First-principles data

| Crystal | Case | Theory | Remark | Mean O 1s ΔBE (initial state, same atoms, defective minus defect-free) [eV] |
|---|---|---|---|---|
| amorphous InGaZnO4 | 13 O atoms (those within 4 Å of the defect) at an O vacancy holding one H (charge +1; as H on metal; the missing O was bonded to 2 In and 1 Ga; nearest metals Ga at 1.9 Å, In at 2.1 Å, In at 2.7 Å, In at 3.5 Å and In at 3.6 Å) | r2SCAN | not checked against measurements; a learned potential made the glass; without the cell's charged background, about 0.2 eV higher per unit of positive charge | 0.13 |